Computed values

4H-SiC(0001) with all surface Si atoms passivated by one OH each, etch step (*C)3Si(OH) + HBr(g) → (*C)3SiBr + H2O(g) (HBr replacing OH), 0.98 nm² cell by HSE06-D3(BJ)//r²SCAN+rVV10 with a ωB97M-V cluster correction (remark: not checked against measurements; on the hexagonally stacked one of this polytype's two terraces) -> energy of adsorption before reaction (negative = favourable) -0.27 eV, energy of reaction for infinitely separated reactants and products 0.44 eV, ΔE (separated reactants → adsorbed products) 0.00 eV, desorption energy of the gas-phase product 0.43 eV